DFT results

Calculations on monoclinic WAlS₄ (space group C2/m) with PET-MAD-S 1.6 (machine-learned potential) yield a bulk modulus K of 58 GPa. Calculations on Co8Al3C (space group P422) with DFT-PBEsol yield a bulk modulus K of 159 GPa. Calculations on Ba2MgTeO6 (space group Fm-3m) with PET-OMAD-S (machine-learned potential) yield a bulk modulus K of 120 GPa. With DFT-PBEsol, we obtain for Lu2MnCo2 (space group Immm) a bulk modulus K of 110 GPa.